DFT results

RbLuO2 (R-3m), at 600 K by DFT-r2SCAN → frequency below which heat is carried (50%) 83 cm-1, frequency below which heat is carried (90%) 160 cm-1
Al4TiO8 (C2/m, no. 12), at a temperature of 600 K by DFT-r2SCAN → frequency below which heat is carried (50%) 143 cm-1, frequency below which heat is carried (90%) 394 cm-1
Ba3ZnSb2O9 (P-3m1, no. 164), at a temperature of 300 K by DFT-r2SCAN → frequency below which heat is carried (50%) 60 cm-1, frequency below which heat is carried (90%) 194 cm-1
La4O4S3 (Amm2, no. 38), at a temperature of 300 K by DFT-r2SCAN → frequency below which heat is carried (50%) 53 cm-1, frequency below which heat is carried (90%) 172 cm-1
MgSnTeO6 (P-31c, no. 163), at a temperature of 600 K by DFT-r2SCAN → frequency below which heat is carried (50%) 95 cm-1, frequency below which heat is carried (90%) 225 cm-1
Ba3ZnTiWO9 (P63mc), at 300 K by DFT-r2SCAN → frequency below which heat is carried (50%) 57 cm-1, frequency below which heat is carried (90%) 222 cm-1
NiSiTe (Pca21, no. 29), at a temperature of 600 K by DFT-r2SCAN → frequency below which heat is carried (50%) 61 cm-1, frequency below which heat is carried (90%) 132 cm-1
MnZr(AsO4)2 (I-4m2, no. 119), at a temperature of 600 K by r2SCAN+U → frequency below which heat is carried (50%) 81 cm-1, frequency below which heat is carried (90%) 225 cm-1
La3YV4O16 (C222, no. 21), at a temperature of 300 K by DFT-r2SCAN → frequency below which heat is carried (50%) 60 cm-1, frequency below which heat is carried (90%) 155 cm-1
MgGaF5 (C2221, no. 20), at a temperature of 600 K by DFT-r2SCAN → frequency below which heat is carried (50%) 64 cm-1, frequency below which heat is carried (90%) 222 cm-1
Ti3GeO8 (C222, no. 21), at a temperature of 300 K by DFT-r2SCAN → frequency below which heat is carried (50%) 87 cm-1, frequency below which heat is carried (90%) 250 cm-1
chalcopyrite GaAlAs2, at a temperature of 300 K by DFT-r2SCAN → frequency below which heat is carried (50%) 49 cm-1, frequency below which heat is carried (90%) 114 cm-1